DFT results

| crystal | case | method | total spin population on the Al atoms [electrons] | total spin population on the H atoms [electrons] | total spin population on the Mg atoms [electrons] | total spin population on the O atoms [electrons] |
|---|---|---|---|---|---|---|
| corundum (alumina) | Mg-H pair (Mg_Al–H_i), +2 charge state, S = 1, near-C1 symmetry | DD-PBE0 on HSE06 geometries | -0.04 | 0.00 | 0.00 | 2.04 |